DFT results

1. CrB4 [Pnnm]: DFT (r2SCAN) rms displacement of Cr along the a axis at 298 K 0.041 angstrom, root mean square displacement (RMSD) of Cr along the crystallographic b axis at 298 K 0.037 angstrom, root mean square atomic displacement (Cr, ∥ c, 298 K) 0.043 angstrom, rms displacement of B along the a axis at 298 K 0.061 angstrom, root mean square displacement (RMSD) of B along the crystallographic b axis at 298 K 0.055 angstrom, root mean square atomic displacement (B, ∥ c, 298 K) 0.060 angstrom
2. NiCu$_2$Zn [P4/mmm, No. 123]: DFT (r2SCAN) root mean square atomic displacement (Ni, ∥ c, 298 K) 0.074 angstrom, Ni RMS displacement ⊥ c at 298 K 0.075 angstrom, root mean square atomic displacement (Cu, ∥ c, 298 K) 0.076 angstrom, Cu RMS displacement ⊥ c at 298 K 0.076 angstrom, root mean square atomic displacement (Zn, ∥ c, 298 K) 0.074 angstrom, Zn RMS displacement ⊥ c at 298 K 0.076 angstrom